Computed values

[r²SCAN] B2GaO6Sc (R-3): rms displacement along one axis at 298 K (Sc) = 0.064 Å, rms displacement along one axis at 298 K (Ga) = 0.060 Å, rms displacement along one axis at 298 K (B) = 0.064 Å, rms displacement along one axis at 298 K (O) = 0.070 Å
[r2SCAN+rVV10] Cd2SeTe (P-4m2): rms displacement along one axis at 298 K (Cd) = 0.153 Å, rms displacement along one axis at 298 K (Te) = 0.133 Å, rms displacement along one axis at 298 K (Se) = 0.131 Å
[r²SCAN] RuSeTe (P213): rms displacement along one axis at 298 K (Ru) = 0.055 Å, rms displacement along one axis at 298 K (Te) = 0.058 Å, rms displacement along one axis at 298 K (Se) = 0.061 Å
[r²SCAN] AgF6MgZn (C2/c): rms displacement along one axis at 298 K (Ag) = 0.088 Å, rms displacement along one axis at 298 K (Mg) = 0.095 Å, rms displacement along one axis at 298 K (Zn) = 0.097 Å, rms displacement along one axis at 298 K (F) = 0.114 Å
[r²SCAN] Al2PrZn2 (I4/mmm): rms displacement along one axis at 298 K (Pr) = 0.075 Å, rms displacement along one axis at 298 K (Zn) = 0.089 Å, rms displacement along one axis at 298 K (Al) = 0.087 Å
[r²SCAN] BaMg2O8P2 (R-3): rms displacement along one axis at 298 K (Ba) = 0.095 Å, rms displacement along one axis at 298 K (Mg) = 0.076 Å, rms displacement along one axis at 298 K (P) = 0.064 Å, rms displacement along one axis at 298 K (O) = 0.082 Å
[r2SCAN+U] BBiNi2O10P2 (P21/m): rms displacement along one axis at 298 K (Bi) = 0.074 Å, rms displacement along one axis at 298 K (Ni) = 0.073 Å, rms displacement along one axis at 298 K (B) = 0.068 Å, rms displacement along one axis at 298 K (P) = 0.060 Å, rms displacement along one axis at 298 K (O) = 0.082 Å
[r2SCAN+rVV10] FrK4H5 (C2/m): rms displacement along one axis at 298 K (Fr) = 0.176 Å, rms displacement along one axis at 298 K (K) = 0.167 Å, rms displacement along one axis at 298 K (H) = 0.213 Å
[r²SCAN] DyBi2O4I (P4/mmm): rms displacement along one axis at 298 K (Dy) = 0.077 Å, rms displacement along one axis at 298 K (Bi) = 0.076 Å, rms displacement along one axis at 298 K (O) = 0.085 Å, rms displacement along one axis at 298 K (I) = 0.115 Å
[r²SCAN] MgBe2P2 (P-3m1): rms displacement along one axis at 298 K (Mg) = 0.098 Å, rms displacement along one axis at 298 K (Be) = 0.092 Å, rms displacement along one axis at 298 K (P) = 0.074 Å
[r²SCAN] Al3OsU2 (P63/mmc): rms displacement along one axis at 298 K (U) = 0.073 Å, rms displacement along one axis at 298 K (Os) = 0.068 Å, rms displacement along one axis at 298 K (Al) = 0.075 Å
[r2SCAN+rVV10] MnSbSe4 (C2/m): rms displacement along one axis at 298 K (Mn) = 0.095 Å, rms displacement along one axis at 298 K (Sb) = 0.105 Å, rms displacement along one axis at 298 K (Se) = 0.106 Å